Within r²SCAN, wurtzite Al0.75Sc0.25N with Zr on 6.25% of the cation sites and compensating vacancies on 2.08% of the cation sites ((0001) film at +1% biaxial strain, one quasi-random Al32Sc12Zr3N48 cell) (remark: not checked against measurements) is found to have a c-axis longitudinal acoustic velocity with piezoelectric stiffening of 8.64 km/s.

Ca/Zr co-substituted wurtzite AlN with cation-site fractions of 8.33% Ca and 8.33% Zr ((0001) film, εxx = εyy = +1%, single SQS cell (Al40Ca4Zr4N48)) was studied in r2SCAN+rVV10 (remark: not checked against measurements), where its c-axis longitudinal acoustic velocity with piezoelectric stiffening equals 9.36 km/s.

Within r²SCAN, wurtzite AlN with zirconium substituted on 6.25% of cation sites and a compensating cation-vacancy concentration of 2.08% of cation sites ((0001) film, εxx = εyy = +2%, single SQS cell (Al44Zr3N48)) (remark: not checked against measurements) is found to have a c-axis longitudinal acoustic velocity with piezoelectric stiffening of 9.77 km/s.

Within HSE06, wurtzite AlN with substitutional Ca (8.33% of cations) and substitutional O (8.33% of anions) (stress-free, Al44Ca4N44O4 SQS supercell, one configuration) is found to have a c-axis longitudinal acoustic velocity with piezoelectric stiffening of 10.35 km/s.

wurtzite GaN doped with 16.7% Lu on the cation sites ((0001) film, εxx = εyy = -1%, single SQS cell (Ga40Lu8N48)) was studied in r2SCAN+rVV10 (remark: not checked against measurements), where its c-axis longitudinal acoustic velocity with piezoelectric stiffening equals 6.81 km/s.

Mg/Ge co-substituted wurtzite AlN with cation-site fractions of 8.33% Mg and 8.33% Ge (stress-free, Al40Mg4Ge4N48 SQS supercell, one configuration) was studied in r²SCAN, where its c-axis longitudinal acoustic velocity with piezoelectric stiffening equals 10.49 km/s.

Within LDA, wurtzite ZnO doped with 25% Ca on the cation sites ((0001) film, εxx = εyy = 0%, single SQS cell (Zn36Ca12O48)) (remark: not checked against measurements) is found to have a c-axis longitudinal acoustic velocity with piezoelectric stiffening of 5.96 km/s.

Within GGA-PBEsol, wurtzite GaN with Gd on 33.3% of the cation sites ((0001) film at +3% biaxial strain, one quasi-random Ga32Gd16N48 cell) (remark: not checked against measurements) is found to have a c-axis longitudinal acoustic velocity with piezoelectric stiffening of 5.69 km/s.